Compound  Case  Method  Remark  s-electron gain inside the atomic sphere vs. the same atom with no defect
InGaZnO4 quenched into the amorphous state at 3 K ps⁻¹  In atom (with a share of the trapped electrons; neighbours O at 2.27, 2.30, 2.35, 2.44 and 2.51 Å; H at 2.03 Å; nearest metal Ga at 2.73 Å; 1.74 Å from the defect) at an O vacancy holding one H (charge -1; as H on metal; the missing O was bonded to 2 In and 1 Ga; nearest metals Ga at 1.7 Å, In at 1.8 Å, In at 2.2 Å, Ga at 3.3 Å and Zn at 3.5 Å)  DFT (r2SCAN)  a learned potential made the glass; it may ionize in a larger cell; metals trap two of the electrons, and in HSE06 such forms are almost never as stable as charge +1  0.10